Within PBEsol+D3, potassium hexafluorophosphate (KPF6) (R-3) is found to have a computed smallest direct gap of 7.537 eV.
Within HSEsol, MgMn2O8 (P-3m1) is found to have a computed smallest direct gap of 2.856 eV.
Bi5SbSe3Te6 (Cm) was studied in HSE06+D3(BJ), where its computed smallest direct gap equals 0.673 eV and its directionally averaged hole effective mass (harmonic mean) equals 0.246 m_0.
Within r2SCAN+D3(BJ), an atomically thin sheet of Hf2Zr2S5Te3 (Pm) (layer count 1) (remark: doubtful: the gap is so narrow that the bands may be crossed or inverted) is found to have a computed smallest direct gap of 0.092 eV.